Within hybrid DFT (HSE06), ZnWN$_2$(11-20) [P6$_3$/mmc] (7.2 Å film) is found to have a mean distance to the nearest neighbour of 1.914 Å, a distance between the film's outermost nuclei of 6.410 Å and a shortest distance between two atoms of 1.867 Å.